Computed values

According to r2SCAN, Nb segregant at the coincidence interface between Cu(111) and β-Si3N4(0001) (substituting on the most compressed Cu site, one solute atom per 0.50 nm², matched at 9:1 surface cells, rotated by 0°, Si3N4 strained by -0.3% and -0.3%) (remark: not checked against measurements; an idealized interface, with no sites tried inside the Si3N4) has a segregation energy from a substitutional site in bulk Cu (negative if bound) of 0.21 eV.
According to r2SCAN, S at the Cu/TiN coincidence phase boundary with (111) planes facing each other and N-terminated TiN (one solute atom per 0.66 nm², matched at 4:3 surface cells, rotated by 30°, TiN strained by -2.4% and -2.4%) (remark: not checked against measurements; an idealized interface, with no sites tried inside the TiN) has a segregation energy from a substitutional site in bulk Cu (negative if bound) (most stable site) of -0.07 eV.
At the r2SCAN level, S solute at the CSL-matched Cu(111)‖Ru(0001) interface (substituting on the most compressed Cu site, one solute atom per 0.72 nm², matched at 13:12 surface cells, rotated by 16.1°, Ru strained by -2.7% and -2.7%) (remark: not checked against measurements; an idealized interface, with no sites tried inside the Ru) shows a segregation energy from a substitutional site in bulk Cu (negative if bound) of 0.01 eV.
According to r2SCAN, Se segregated at the Σ5 (210)[001] symmetric tilt grain boundary in fcc Cu (substituting on the most compressed Cu site, one solute atom per 0.86 nm²) (remark: this method missed its lab check) has a segregation energy from a substitutional site in bulk Cu (negative if bound) of -0.02 eV.
At the PBEsol level, Cl segregant at the Al-terminated Cu(111)/α-Al2O3(0001) coincidence interface (one solute atom per 0.72 nm², matched at 13:4 surface cells, rotated by 13.9°, Al2O3 strained by -4.2% and -4.2%) (remark: not checked against measurements; an idealized interface, with no sites tried inside the Al2O3; the cell's two interfaces act on each other across the thin layer) shows a segregation energy from a substitutional site in bulk Cu (negative if bound) (most stable site) of -1.55 eV.
At the r2SCAN level, Pd at the coincidence interface of Cu(111) with Ta-terminated trigonal Ta2N(0001) (substituting for Cu 1.0 Å from the interface plane, one solute atom per 0.72 nm², matched at 13:9 surface cells, rotated by 13.9°, Ta2N strained by -1.2% and -1.2%) (remark: not checked against measurements; an idealized interface, with no sites tried inside the Ta2N) shows a segregation energy from a substitutional site in bulk Cu (negative if bound) of -0.07 eV.
At the r2SCAN level, Sn at the coincidence interface of Cu(111) with Ti(0001) (substituting on the most compressed Cu site, one solute atom per 0.66 nm², matched at 4:3 surface cells, rotated by 30°, Ti strained by -0.6% and -0.6%) (remark: not checked against measurements; an idealized interface, with no sites tried inside the Ti) shows a segregation energy from a substitutional site in bulk Cu (negative if bound) of -0.09 eV.
According to r2SCAN, Bi dopant at the coincident-lattice interphase boundary between Cu(111) and body-centred cubic Ta(110) (substituting on the most compressed Cu site, one solute atom per 0.78 nm², matched at 14:10 surface cells, rotated by 10.2°, Ta strained by 3.1% and -2.7%) (remark: not checked against measurements; an idealized interface, with no sites tried inside the Ta) has a segregation energy from a substitutional site in bulk Cu (negative if bound) of 0.17 eV.
According to r2SCAN, Mg at the Cu/TaN coincidence phase boundary, (111) plane of Cu against the N-terminated (0001) plane of WC-type TaN (substituting for Cu 2.9 Å from the interface plane, one solute atom per 0.66 nm², matched at 4:3 surface cells, rotated by 30°, TaN strained by -0.6% and -0.6%) (remark: not checked against measurements; an idealized interface, with no sites tried inside the TaN) has a segregation energy from a substitutional site in bulk Cu (negative if bound) of 0.00 eV.
According to RPBE, aluminum at the coincidence-lattice interface between Cu(111) and the C-terminated (-1-1-1) face of cubic 3C-SiC (one solute atom per 0.72 nm², matched at 13:9 surface cells, rotated by 13.9°, SiC strained by -1.4% and -1.4%) (remark: not checked against measurements; an idealized interface, with no sites tried inside the SiC) has a segregation energy from a substitutional site in bulk Cu (negative if bound) (most stable site) of -0.22 eV.
At the r2SCAN level, Co at the coincidence-site interface formed by Cu(111) and wurtzite-type AlN(000-1) with N termination (substituting for Cu 0.8 Å from the interface plane, one solute atom per 0.72 nm², matched at 13:9 surface cells, rotated by 13.9°, AlN strained by -2.2% and -2.2%) (remark: not checked against measurements; an idealized interface, with no sites tried inside the AlN) shows a segregation energy from a substitutional site in bulk Cu (negative if bound) of -0.27 eV.
According to r2SCAN, Cl at the Cu(111)/α-quartz SiO2(0001) coincidence interface with O-terminated SiO2 (one solute atom per 0.66 nm², matched at 4:1 surface cells, rotated by 0°, SiO2 strained by 2.8% and 2.8%) (remark: not checked against measurements; an idealized interface, with no sites tried inside the SiO2) has a segregation energy from a substitutional site in bulk Cu (negative if bound) (most stable site) of -2.21 eV.